| Crystal | Symmetry | Method | Result |
|---|---|---|---|
| Ni2ZnSn | Fm-3m | r2SCAN | mean Bader charge (Ni) -0.31 e; mean Bader charge (Zn) 0.30 e; mean Bader charge (Sn) 0.33 e |
| Mg3SnN | Pm-3m | r2SCAN | nearest neighbours (Mg–N) 2.18 Å; nearest neighbours (Mg–Sn) 3.08 Å |
| Pu2Cl3F2 | C2/m | r2SCAN | magnetic moment 1.57 μB/atom |
| FePS | Pmn2_1 | r2SCAN | elastic constant (C11) 217 GPa; elastic constant (C12) 33.9 GPa; elastic constant (C13) 114 GPa; elastic constant (C22) 419 GPa; elastic constant (C23) 60.7 GPa; elastic constant (C33) 345 GPa |